Compound & Space group & Case & Theory & Result \\
\hline
BeTe & P42/mnm & +2% uniaxial strain along [110], other dimensions held & SevenNet-l3i5 (machine-learned potential) & energy relative to the unstrained cell 1.699 meV/atom; uniaxial stress, positive in tension 1.133 GPa \\
cubic spinel CdIn2O4 & - & -2.4% equibiaxial strain in (111) & DFT (r2SCAN) & energy relative to the unstrained cell 12.58 meV/atom; mean in-plane stress, positive in tension -6.151 GPa \\
GaH4Rb & F-43m, No. 216 & +1% equibiaxial strain in (111) & DFT (PBEsol) & energy relative to the unstrained cell 0.191 meV/atom; mean in-plane stress, positive in tension 0.177 GPa \\
YInO3 & Pnma & +1.5% shear strain between [001] and [010] & MACE-MPA-0 (machine-learned potential) & energy relative to the unstrained cell 0.440 meV/atom; shear stress 0.703 GPa \\
B20 CoSi & - & +1.5% axial strain in the [111] direction & DFT (PBEsol) & energy relative to the unstrained cell 2.382 meV/atom; uniaxial stress, positive in tension 4.749 GPa \\
zinc-blende SiGe & F-43m & +1% uniaxial strain along [110], other dimensions held & MACE-MPA-0 (machine-learned potential) & energy relative to the unstrained cell 0.923 meV/atom; uniaxial stress, positive in tension 1.349 GPa \\
Sn2S3Se & Ima2 & -1% biaxial strain in the (001) plane & DFT-LDA & energy relative to the unstrained cell 1.436 meV/atom; mean in-plane stress, positive in tension -1.006 GPa \\
Al3InP2Sb2 & R3m, No. 160 & +1.5% biaxial (0001) strain at constant perpendicular cell length & DFT (r2SCAN) & energy relative to the unstrained cell 5.572 meV/atom; mean in-plane stress, positive in tension 2.204 GPa \\
PPdY & P63/mmc, No. 194 & +2% equibiaxial strain in (0001) & HISS & energy relative to the unstrained cell 14.69 meV/atom; mean in-plane stress, positive in tension 6.085 GPa \\
SrZnC2O6 & R-3 & +1.5% biaxial strain in the (10-10) plane & r²SCAN+D3(BJ) & energy relative to the unstrained cell 2.019 meV/atom; mean in-plane stress, positive in tension 1.869 GPa \\
ordered Rb0.5K0.5O & C2/c, No. 15 & +2.25% axial strain in the [001] direction & PET-MAD-S 1.6+D3(BJ) (machine-learned potential) & energy relative to the unstrained cell 0.725 meV/atom; uniaxial stress, positive in tension 0.499 GPa \\
rhombohedral Al4C3 & - & shear strain of +3.38% between the [1-100] and [0001] directions & DFT-LDA & energy relative to the unstrained cell 4.412 meV/atom; shear stress 3.733 GPa \\